Sr₂YSbO₆ (R3̄), (112̄0) slab, 5.9 Å slab | r²SCAN+D3(BJ)-ATM | calculated bandgap energy 2.97 eV
InAlS₂Se (Cmc2₁), 2D sheet, 2-layer-thick film | PBEsol+D3 | calculated bandgap energy 1.87 eV
CsSr₂BiO₅ (Immm) | evGW0@r²SCAN | calculated bandgap energy 3.24 eV
MgHfBi (P4/nmm), (100) slab, 4.3 Å slab | HSE06 hybrid DFT | calculated bandgap energy 0.00 eV
LiCd₂GaSe₄ (I4̄2m) | B1WC | calculated bandgap energy 2.28 eV
Ca₃Zn₂Cd₂ (Immm) | r2SCAN meta-GGA | calculated bandgap energy 0.00 eV
NaGaAs (C2/m), (001) slab, 7.1 Å slab | HISS | calculated bandgap energy 1.26 eV
NbMn₄P₂ (P4₂/mnm) | r2SCAN meta-GGA | calculated bandgap energy 0.00 eV